DFT results

MoReS<sub>3</sub>Te in No. 156 (P = 1.5 GPa) was studied in PBE+D3(BJ), where its net spin moment equals 0.07 Bohr magnetons per atom.
Fe4BiP in P4mm was studied in GGA-PBE, where its net spin moment equals 0.00 Bohr magnetons per atom.
intermetallic MnRu<sub>2</sub>Al in No. 139 was studied in r²SCAN+rVV10, where its net spin moment equals 0.00 Bohr magnetons per atom.
Within GGA-PBE, the yttrium vanadium cobalt carbide YVCo<sub>3</sub>C in No. 191 is found to have a net spin moment of 0.00 Bohr magnetons per atom.
Within optB88-vdW, MgCu2CoO4 in Pm is found to have a net spin moment of 0.00 Bohr magnetons per atom.
Within WC, the bismuth iron telluride BiFeTe<sub>3</sub> in No. 221 (remark: doubtful) is found to have a net spin moment of 0.51 Bohr magnetons per atom.
Within r2SCAN meta-GGA, MgFeO2 in R-3m (+3% uniaxial strain along [1-100]) is found to have a net spin moment of 1.00 Bohr magnetons per atom.
SmPd2Al2 in I4/mmm was studied in GGA-PBEsol, where its net spin moment equals 1.20 Bohr magnetons per atom.
cobalt monoxide (CoO) in No. 119 was studied in SCAN, where its net spin moment equals 0.00 Bohr magnetons per atom.
Within GGA-PBE, intermetallic MnFePtNi in No. 47 (remark: not the ground state) is found to have a net spin moment of 1.39 Bohr magnetons per atom.
half-Heusler ErNiSb in F-43m (-0.75% biaxial strain in the (001) plane) was studied in r2SCAN meta-GGA, where its net spin moment equals 1.00 Bohr magnetons per atom.
Within PW91, cubic perovskite SrVO<sub>3</sub> (biaxial ε<sub>∥</sub> = +0.5%, (111) plane) is found to have a net spin moment of 0.00 Bohr magnetons per atom.